We ran r2SCAN+U+rVV10 on a brannerite-type magnesium metavanadate(11-2) slab and found that its surface energy γ is 1.10 J/m^2. When the (10-12) surface plane of TiW4C5 (titanium tungsten carbide) [No. 194] is calculated with DFT-r2SCAN, the surface energy γ is 3.56 J/m^2. When a Lu3Mg2GaGe2O12(001) slab [No. 142] is calculated with DFT-r2SCAN (remark: may be polar), the surface energy γ is 2.03 J/m^2. When the (001) surface of Ta3Co2PtAu [Cmmm] is calculated with DFT-r2SCAN, the surface energy γ is 2.11 J/m^2. We ran DFT-r2SCAN on a Mg2PN3(110) slab [No. 9] (remark: may be polar) and found that its surface energy γ is 2.25 J/m^2. When the (01-12) surface plane of SrY2Rh9 intermetallic [No. 166] is calculated with DFT-r2SCAN, the surface energy γ is 1.87 J/m^2. We ran DFT-PBEsol on an ordered TaNiIn0.75Ga0.25(100) slab [No. 215] (spin-restricted) (remark: may be polar) and found that its surface energy γ is 2.18 J/m^2. We ran r2SCAN+U on a NiAl2GeO6(10-14) slab [No. 146] and found that its surface energy γ is 1.67 J/m^2. We ran DFT-r2SCAN on the (113) surface of Sc2HfGe3 [Cmcm] and found that its surface energy γ is 1.16 J/m^2. We ran r2SCAN+rVV10 on a fcc strontium(100) slab and found that its surface energy γ is 0.42 J/m^2. When the (010) surface of Ag3As2O7 [Pnma] is calculated with DFT-r2SCAN, the surface energy γ is 0.51 J/m^2. When the (11-22) surface of Ti10Ge3Si3 [P-62m] is calculated with DFT-r2SCAN, the surface energy γ is 2.06 J/m^2. When the (101) surface of Sc5Hf2Ta3Os10 [I4/mmm] is calculated with DFT-PBEsol, the surface energy γ is 2.96 J/m^2. When a CuZn2InTe2Se2(001) slab [No. 5] is calculated with r2SCAN+rVV10, the surface energy γ is 0.56 J/m^2. When the (110) surface plane of TiAl2Ge (titanium aluminum germanide) [No. 119] is calculated with DFT (LDA), the surface energy γ is 1.50 J/m^2. We ran DFT-r2SCAN on the (150) surface plane of CaAu intermetallic [No. 63] and found that its surface energy γ is 0.75 J/m^2. When the (201) surface plane of La2Au2Ti3O10 (lanthanum gold titanium oxide) [No. 64] is calculated with DFT-r2SCAN, the surface energy γ is 1.12 J/m^2. We ran r2SCAN+rVV10 on the (102) surface of InGaSb2 [I-42d] and found that its surface energy γ is 0.61 J/m^2. When an ordered Ba0.5Ca0.5Ga2O4(211) slab [No. 44] is calculated with DFT-r2SCAN, the surface energy γ is 1.26 J/m^2. We ran r2SCAN+D4 on the (0001) surface plane of rhombohedral graphite (carbon) [No. 166] and found that its surface energy γ is 0.18 J/m^2. When C (graphite, P63/mmc) is measured, the surface energy is 0.11 J/m² ((0001) face, basal plane, approximate). We ran r2SCAN+rVV10 on the (2-1-13) surface plane of K6Bi2O (potassium bismuth oxide) [No. 148] and found that its surface energy γ is 0.32 J/m^2. We ran DFT-PBEsol on the (13-1) surface plane of ZnTa3S6 (zinc tantalum sulfide) [No. 11] and found that its surface energy γ is 0.40 J/m^2. When a Lu2BiO3Cl3(001) slab [No. 11] is calculated with DFT-r2SCAN, the surface energy γ is 0.04 J/m^2. When the (110) surface of LaCo9Ge4 [I4/mcm] is calculated with DFT-r2SCAN, the surface energy γ is 1.84 J/m^2.